We ran rev-vdW-DF2 on an ordered monolayer of the amine C8H19N (R-NH2 → RNH2*, R = octyl) on uncovered (110) surface of SnO₂ with the rutile structure (3.11 molecules per nm², 2 per cell) (remark: this kind of calculation missed its lab check; sensitive to the slab's thickness; such tilts were far too large) and found that its average inclination of the tails to the substrate normal is 59 degrees.

When an ordered monolayer of the phosphonic acid C4H11O3P (R-PO(OH)2 → RPO3H* + ½ H2, R = butyl) on adsorbate-free Rh(111) surface (4.6 molecules per nm², 2 per cell) is calculated with rev-vdW-DF2 (remark: this kind of calculation missed its lab check; such tilts were far too large), the average inclination of the tails to the substrate normal is 34.5 degrees.